DFT results

Sr$_2$AlNbO$_6$ (space group Fm$\bar{3}$m), iridium dopant on an aluminum site (Ir$_{\mathrm{Al}}$), 1 in 4 / LDA (remark: doubtful: it includes the strain energy of another functional's geometry) / substitution energy: 6.81 eV
Mg3Ga (space group P-6m2), (11-20) surface, 7.9 Å film / MACE-MPA-0 (machine-learned potential) / γ$_{surf}$: 0.66 J/m2
RhCoPt$_2$ (10$\bar{1}$0) surface (space group R$\bar{3}$m), 7.8 Å film / r²SCAN / computed band gap: 0.00 eV
MgGa (100) surface (space group Cmcm), 9.8 Å film / TM (remark: doubtful: it includes the strain energy of another functional's geometry) / γ$_{surf}$: 0.98 J/m2
Sr$_2$MgZn (space group Fm$\bar{3}$m) / SevenNet-0 (machine-learned potential) / bulk modulus B$_0$: 20 GPa
Fe8Co (space group I4/mmm), (100) surface, 8.4 Å film / PBEsol / electron work function: 4.08 eV
Zr2VSi2 (space group P4/mbm), (100) surface, 9.9 Å film / MACE-MPA-0 (machine-learned potential) / γ$_{surf}$: 2.35 J/m2
MnFe$_3$CoPd$_2$Ni (space group C2/m) / HISS / largest single-site spin moment (m$_{max}$): 4.201 μ_B
CoNi$_3$Si$_8$ (space group Fmmm), tin dopant on a silicon site (Sn$_{\mathrm{Si}}$), 1 in 16 / PET-OMAD-S (machine-learned potential) / substitution energy: 1.40 eV
Ba$_3$CaAu (space group R$\bar{3}$m) / r²SCAN+SOC / D(E) averaged from about 0.4 eV below to about 0.4 eV above E$_F$: 1.228 states/eV per atom
Rh$_2$CoAl (11$\bar{2}$0) surface (space group P3m1), 5.4 Å film / MACE-MPA-0 (machine-learned potential) / γ$_{surf}$: 1.82 J/m2
Au$_4$Ag (space group I4/mmm), neutral interstitial silver (Ag$_{\mathrm{i}}$), 25-atom cell / HSE06 / D(E) averaged from about 0.4 eV below to about 0.4 eV above E$_F$: 0.214 states/eV per atom
Sc$_3$GaN$_4$ (010) surface (space group C2/m), 7.8 Å film / mBEEF (remark: doubtful: it includes the strain energy of another functional's geometry) / γ$_{surf}$: 2.66 J/m2
HfZr$_2$Ru$_3$ (space group P4/mmm), yttrium dopant on a hafnium site (Y$_{\mathrm{Hf}}$), 1 in 4 / r²SCAN / unit-cell edge length a: 3.263 Å / c lattice constant: 9.785 Å / mean distance between the dopant and its 8 nearest neighbours: 2.867 Å / relative change in mean atomic volume: 1.283 %
TiCo3Al2 (space group Cmmm) / PBEsol+DMFT / max. long-lived d moment (PM state): 0.255 μ_B / instantaneous d-shell moment (maximum over sites): 1.585 μ_B / quasiparticle mass renormalization: 1.506
CuAu-ordered CuInS2 (space group P-4m2), Au substituting for In, 1 in 8 / HSE06 / computed max. energy gap near E$_F$: 0.925 eV / computed HOMO-LUMO energy gap ΔE$_{HL}$: 0.000 eV; vs lab value: undoped CuInS2 (chalcopyrite, I-42d): band gap = 1.43 eV